First-principles data

ScNbGe2Te2 [P4mm]; PET-OMat-S (machine-learned potential); bulk modulus 79 GPa
BaNbS3 [P63/mmc, hexagonal]; r²SCAN; bulk modulus 53 GPa